Computed values

* Sc-doped wurtzite GaN with Sc on 33.3% of cation sites, fully relaxed, one Ga32Sc16N48 SQS, lowest unconstrained polarization switching pathway found for 48 f.u.: r²SCAN+rVV10 volume per cation site (at the transition state) 24.90 Å³, c/a ratio (at the transition state) 1.579, calculated band gap (at the transition state) 2.62 eV
* amorphous-phase Y2Si2O7, reaction Y-O + HF → Y-F + H-O of one molecule with one Y-O bond, at one representative 2.22 Å Y–O bond, attacked Y coordinated by 7 O, leaving O by 1 Si and 2 Y at 100° and 131° to that bond: PBE0-D3(BJ) on r²SCAN+rVV10 geometries (remark: the same calculation in r2SCAN+rVV10 missed its lab check on reaction energies; a learned potential made the glass; other bonds change too; the search is unsure in glasses with a metal; the molecule falls apart with no barrier; the attacked bond doesn't fully break) reaction energy (from the free gas and the empty glass, negative if favourable) -0.52 eV
* polar o-Hf0.5Zr0.5O2 with 6.25% of the cations replaced by Lu and 1.56% of the O sites left vacant as compensation, film orientation (111), biaxial strain +2%, alloy model: one Hf15Zr15Lu2O63 SQS, domain state: single, tensor axes: 1 = long axis, 3 = P direction from the fluorite reference: r²SCAN+rVV10 clamped-ion piezoelectric constant e33 0.58 C/m², internal-strain part of the piezoelectric constant e33 -1.79 C/m², clamped-ion elastic constant C33 415 GPa
* gas-phase dissociative ionization e⁻ + P(NMe2) → P + NMe2⁺ + 2 e⁻: ωB97M-V//ωB97X-D3(BJ) (remark: not checked against measurements; a ground state's spin is unsure; the ion is taken intact, though it has a lower isomer) thermochemical threshold energy at 0 K 11.82 eV
* dissociative attachment process e + CHClBr2 → Cl⁻ + CHBr2 in the gas phase: r²SCAN-D4//ωB97X-D3(BJ) (remark: not checked against measurements) thermochemical threshold energy at 0 K -0.55 eV
* wurtzite Al0.75Sc0.25N with Hf on 2.08% of the cation sites and C on 2.08% of the anion sites, stress-free, one quasi-random Al35Sc12HfCN47 cell, single domain: r²SCAN+rVV10 (remark: not checked against measurements) elastic constant C11 328 GPa, elastic constant C12 151 GPa, elastic constant C13 130 GPa, elastic constant C33 235 GPa, elastic constant C44 106 GPa
* monoclinic ZrO2 (space group P21/c), Cl_O-V_O pair, charge -2, spin 1/2, on the O site with 4 Zr at a mean 2.21 Å and the O site with 3 Zr at a mean 2.09 Å, about C1 symmetry, nucleus: Zr with 6 O at 2.10 to 2.30 Å, with the most spin: r²SCAN on HSE06 geometries (remark: not checked against measurements) quadrupole coupling eQVzz/h of ⁹¹Zr -31.2 MHz
* 4H-SiC, Mg_Si, 4H polytype, charge +1, spin 3/2, on the quasi-cubic site of Si, about C3v symmetry, nucleus: Si with 4 C at 1.88 to 1.89 Å, 2.93 Å from the atom with the most spin: DD-PBE0 on HSE06 geometries (remark: the isotropic part lacks core polarization) isotropic ²⁹Si hyperfine coupling a -2.35 MHz, axial ²⁹Si hyperfine coupling b (A∥ = a + 2b) -0.17 MHz
* Ru monomer on W(110) with a quarter of the first-layer atoms replaced by Sn: r²SCAN+rVV10 (remark: the added element's arrangement is assumed) distance to the nearest W atom (at its lowest site) 2.43 Å, height above the clean surface's outermost atom (at its lowest site) 1.18 Å, Bader charge (at its lowest site) -0.61 e, magnitude of its Hirshfeld spin moment (at its lowest site) 0.52 μB
* HfO2 (polar orthorhombic, No. 29) doped with Gd and Ta on 3.12% and 3.12% of the cation sites respectively, cell and ions relaxed to zero stress, single Hf30GdTaO64 SQS cell: HSE06 hybrid DFT (remark: not checked against measurements; 4f levels left out) calculated band gap (counting any defect levels) 5.41 eV
* AlCl3/Ru(0001): detailed balance with unit sticking on optB88-vdW//rev-vdW-DF2 (remark: the same calculation in rev-vdW-DF2 missed its lab check on binding energies; some starts fell apart, so it may be short-lived) log10 of the desorption rate constant in s⁻¹ (200 °C) -7.5, log10 of the desorption rate constant in s⁻¹ (300 °C) -3.4, log10 of the desorption rate constant in s⁻¹ (400 °C) -0.6
* AlN(10-10), with one NH2 on each top Al and one H on each top N, reaction N-H* + N-AlMe(OiPr)* → (N)2Al(OiPr)* + CH4 (later ligand exchange; following N-H* + AlMe2(OiPr) → N-AlMe(OiPr)* + CH4; the grafted Al is bonded to one N and one NH2 of the surface), 0.93 nm² cell: RPBE//r²SCAN+rVV10 (remark: not checked against measurements; may be largely strain) reaction energy (to the separated products) -0.18 eV, reaction energy (to the adsorbed products, before desorption) -0.07 eV, desorption energy of the gaseous product -0.11 eV
* reactant complex of the gas-phase abstraction Co(tmeda)Cl2 + CH3 → Co(tmeda)Cl + CH3Cl, triplet; tmeda: tetramethylethylenediamine: PW6B95-D3(BJ)//ωB97X-D3(BJ) (remark: not checked against measurements; spin-contaminated) enthalpy at 298 K relative to the separated reactants -52.2 kJ/mol
* ZnInGaO4 (space group R3m), Mg_Ga, ordered cell, q = -1, no phonon-electron scattering, n_def = 1e20 cm⁻³, isotropic average: r²SCAN + T-matrix and Boltzmann transport (remark: this method missed its lab check on dopants that give free carriers; the defect's scattering is probably a little low; the real, disordered material conducts heat much less well) lattice thermal conductivity at 300 K (with only the defect's force-constant change) 24.1 W/(m K)
* gas-phase dissociation BeMe2 → BeMe + CH3: r²SCAN-D4//ωB97X-D3(BJ) (remark: not checked against measurements) bond dissociation energy at 0 K 3.68 eV
* amorphous SiO2 with 4.1 OH per nm², reaction [C2H2N3]* + Ru(tmm)(CO)3 → [C2H2N3]Ru(tmm)(CO)2* + CO (Ru(tmm)(CO)3 = tricarbonyl(trimethylenemethane)ruthenium) at a full inhibitor layer of 1,2,4-triazole (bound by triazole + OH* → C2H2N3* + H2O; 3.4 per nm²), less one molecule per cell,, 1.45 nm² cell: r²SCAN+rVV10 (remark: not checked against measurements; one patch of a glass that a learned potential made; the slab has a lower form) reaction energy (from the separated reactants to the adsorbed products) 0.35 eV, reaction energy (from the separated reactants to the separated products) 0.56 eV
* monoclinic HfO2 (space group P21/c), Cu_Hf, charge +1, spin 1, about C1 symmetry, nucleus: Hf with 7 O at 2.03 to 2.32 Å, 2.32 Å from the atom with the most spin: DD-PBE0 on HSE06 geometries (remark: hardly checked against measurements for such a metal; a lower, rearranged state exists; the ground state is unsure; the isotropic part lacks core polarization) isotropic ¹⁷⁷Hf hyperfine coupling a -15.3 MHz, axial ¹⁷⁷Hf hyperfine coupling b (A∥ = a + 2b) 0.32 MHz
* reaction ScCp2* + AlH3Cl* → ScHCp2* + AlH2Cl* on Al/Sc-terminated Al3Sc(111): optB88-vdW//rev-vdW-DF2 (remark: this method puts whole depositions too far uphill) reaction energy (each species adsorbed separately) -0.38 eV
* aqueous cleavage of the Si-Si bond of SiH3-SiH3 (a cluster model of silicon) by F⁻ with NH4⁺, microsolvated by 3 additional H2O, c(preassociated etchant) = 1 mol/L, associative path: DLPNO-CCSD(T)/CBS//B3LYP-D4 plus ωB97M-V/SMD solvation (remark: this method missed its lab check; rough, as its top isn't a saddle) Gibbs energy barrier at 25 °C (largest rise from the reactants or any minimum reached first) 100.3 kJ/mol, log10 of the Eyring rate per bond in s⁻¹ (25 °C, 1 mol/L of preassociated etchant) -4.8
* CoSi (space group P213), V_Co: r2SCAN meta-GGA (remark: not checked against measurements) migration volume 5.8 Å³, Vineyard attempt frequency 28 THz, magnitude of the saddle's imaginary frequency 4.5 THz
* Ca-doped wurtzite ZnO with Ca on 33.3% of cation sites, cell and ions relaxed to zero stress, single Zn32Ca16O48 SQS cell: r2SCAN meta-GGA (remark: not checked against measurements) static permittivity perpendicular to c (at fixed strain) 8.35, static permittivity along c (at fixed strain) 10.99
* sinoite (Si2N2O), H_i-H_i pair, q = 0: r2SCAN meta-GGA (remark: such values missed their lab check) initial-state N 1s binding-energy shift from the perfect crystal (mean over 2 atoms 3.0 Å from the defect's centre) 0.04 eV, initial-state Si 2p binding-energy shift from the perfect crystal (one atom 3.1 Å from the defect's centre) 0.00 eV, initial-state Si 2p binding-energy shift from the perfect crystal (mean over 2 atoms 3.2 Å from the defect's centre) 0.00 eV, initial-state N 1s binding-energy shift from the perfect crystal (mean over 2 atoms 4.6 Å from the defect's centre) -0.10 eV, initial-state N 1s binding-energy shift from the perfect crystal (one atom 4.7 Å from the defect's centre) -0.04 eV
* gaseous P(NH2)3, name: triaminophosphine: B2GP-PLYP-D3(BJ)//ωB97X-D3(BJ) (remark: not checked against measurements) vertical ionization energy 8.38 eV, adiabatic ionization energy 7.43 eV
* adsorbed indium cluster of 2 atoms on single-layer WSe2, most stable configuration found, no reaction with the surface: DFT (PBEsol) (remark: the same calculation in r2SCAN+rVV10 missed its lab check) binding energy per atom against isolated adatoms (positive if bound) 0.28 eV, energy to detach one atom as an isolated adatom 0.56 eV, binding energy per atom against free atoms (positive if bound) 1.26 eV